DFT results

r²SCAN predicts that tetragonal ScPd₂Ag in P4/mmm (in the unit cell of ScPd₂Cu) has a lowest optical phonon at the zone centre (negative if imaginary) of 148.7 cm⁻¹, a resistivity from phonons at 300 K (in the basal plane) of 10.84 μΩ cm, a resistivity from phonons at 300 K (along c) of 11.33 μΩ cm, an electron-phonon coupling constant λ of 0.065 and an electrons' mean free path at 300 K of 54.85 nm.

PBEsol gives RbRhSe2 in R3m a lowest optical phonon at the zone centre (negative if imaginary) of 74.02 cm⁻¹, a mean lattice thermal conductivity at 300 K of 4.971 W/(m K), a lattice thermal conductivity across the c axis at 300 K of 6.412 W/(m K), a lattice thermal conductivity along the c axis at 300 K of 2.091 W/(m K) and a mean lattice thermal conductivity at 300 K with a single isotope of each element of 5.045 W/(m K).

MACE-MPA-0 (machine-learned potential) predicts that AgLiAl2Se4 in I-4 has an elastic constant C44 of 24.89 GPa, a highest zone-centre vibration of the computed cell of 343.0 cm⁻¹, a Poisson's ratio (Hill average) of 0.320, a longitudinal speed of sound in a polycrystal of 3.958 km/s, a transverse speed of sound in a polycrystal of 2.039 km/s and an elastic Debye temperature of 233.6 K.

PET-MAD-S 1.6 (machine-learned potential) gives monoclinic K₂Li₂ThO₄ in C2/m ((001) biaxial strain, ε = -0.75%) a volume of 15.9 Å³/atom.

PBEsol gives orthorhombic SrPb₃Se₄ in Cmmm (remark: doubtful) a static permittivity of 79.6.

r²SCAN gives tetragonal Cd₄S₃Se in P-4m2 a lattice constant a of 4.204 Å, a lattice constant c of 11.87 Å, a density of 4.948 g/cm³ and a mean distance to the nearest neighbour of 2.562 Å.

r²SCAN predicts that rhombohedral GaAlB₂N₄ in R3m has a lowest optical phonon at the zone centre (negative if imaginary) of 139.6 cm⁻¹, a mean lattice thermal conductivity at 300 K of 20.72 W/(m K), a lattice thermal conductivity across the c axis at 300 K of 23.57 W/(m K) and a mean lattice thermal conductivity at 300 K with a single isotope of each element of 21.25 W/(m K).

TPSSh predicts that monoclinic Br₂ICl in C2/m has a calculated smallest direct gap of 2.106 eV.

r2SCAN+D3(BJ) predicts that cubic Ti₂VW in Fm-3m has a density of states within about 0.2 eV of the Fermi level of 1.083 states/eV per atom, a mean Fermi velocity of 3.595 10⁵ m/s, a spin polarisation near the Fermi level of 1.01 % and a largest spin moment on one atom of 2.116 μB.

vdW-DF-cx gives cubic ScWF₆ in Fm-3m (remark: without LO-TO splitting) a top optical phonon of 582 cm-1.

PBEsol predicts that tetragonal AuCl in I4₁/amd has a volume of 24.6 Å³/atom.

HSE06 gives CaThF6 in Fm-3m a calculated smallest direct gap of 9.129 eV, a hole mass (harmonic mean over directions) of 1.890 m_e, a shear modulus (Hill average) of 20.44 GPa, a Young's modulus (Hill average) of 54.32 GPa, an elastic constant C11 of 137.9 GPa and an elastic constant C12 of 10.41 GPa.

HSE06 gives K2ZnCl4 in I4/mmm a density of 2.479 g/cm³, a mean distance to the nearest neighbour of 2.644 Å, a lattice constant a of 4.985 Å, a lattice constant c of 15.39 Å and a mean distance from the K site to its 9 nearest neighbours of 3.380 Å.

HSE06 gives cubic Rh₇Al in Fm-3m (remark: doubtful: it includes the strain energy of another functional's geometry) an energy of formation of -0.33 eV/atom.

r²SCAN predicts that trigonal Rb₂LuScS₄ in P-3m1 has a volume of 25.2 Å³/atom.

PET-OMAD-S (machine-learned potential) gives tetragonal Mg₂IrSi₂ in P4/mbm a volume of 16.1 Å³/atom.

PBEsol predicts that orthorhombic Rb₂LiBi in Cmcm (remark: without LO-TO splitting) has a top optical phonon of 407 cm-1.

AM05 gives Hf2VMo2 in R-3m (+1.2% uniaxial strain along [11-20]) a density of states within about 0.2 eV of the Fermi level of 1.112 states/eV per atom.

PBEsol gives trigonal YScAu₂Ge₂ in P3m1 a bulk modulus of 109 GPa.

r²SCAN gives tetragonal Mn₂Bi in P4/nmm (remark: not the ground state; doubtful: two programs disagree under PBEsol) a mean distance to the nearest neighbour of 2.904 Å, a lattice constant c of 7.101 Å and a mean distance from the Bi site to its 9 nearest neighbours of 2.948 Å.

PET-MAD-S 1.6 (machine-learned potential) predicts that cubic AuAt in F-43m has a bulk modulus of 37 GPa.

MS0 gives Sr2AgAuO4 in C2/m an energy of formation of -1.68 eV/atom.

BLYP gives YAlO2S in P4mm a mean electron mass of 0.43 m_e.

WC gives monoclinic HgZn₃SeTe₂S in Pm (remark: doubtful: it includes the strain energy of another functional's geometry) an energy of formation of -0.43 eV/atom.